With HSE06 (relaxed in HSE06), we obtain for oxygen vacancy (V_O) in amorphous indium gallium oxide with In:Ga = 1:1 (Fermi level at the conduction band minimum, against ½O2) (remark: a learned potential made the glass; not checked against measurements) a sample-to-sample standard deviation of E<sub>form</sub> at the most favourable site, charge state +2 of 0.20 eV and a sample-to-sample standard deviation of E<sub>form</sub> at the most favourable site, charge state 0 of 0.21 eV.
Calculations on a-In-Ga-Zn-O (In:Ga:Zn = 2:1:2) containing an H_i defect (Fermi level at the conduction band minimum, against ½H2) with HISS (remark: a learned potential made the glass; not checked against measurements) yield a sample-to-sample standard deviation of E<sub>form</sub> at the most favourable site, charge state +1 of 0.20 eV and a σ(E<sub>f</sub>) across samples (lowest-energy site, q = -1, only the hydride for q = -1) of 0.19 eV.
With HISS, we obtain for an O vacancy in amorphous In-Ga-Zn oxide (In:Ga:Zn = 2:1:3) (Fermi level at the conduction band minimum, against ½O2) (remark: a learned potential made the glass; not checked against measurements) a sample-to-sample standard deviation of E<sub>form</sub> at the most favourable site, charge state +2 of 0.41 eV and a sample-to-sample standard deviation of E<sub>form</sub> at the most favourable site, charge state 0 of 0.12 eV.
Calculations on interstitial hydrogen in amorphous gallium zinc oxide (Ga:Zn = 1:1) (Fermi level at the conduction band minimum, against ½H2) with HSE06 (relaxed in HSE06) (remark: a learned potential made the glass; not checked against measurements) yield a sample-to-sample standard deviation of E<sub>form</sub> at the most favourable site, charge state +1 of 0.07 eV and a σ(E<sub>f</sub>) across samples (lowest-energy site, q = -1, only the hydride for q = -1) of 0.31 eV.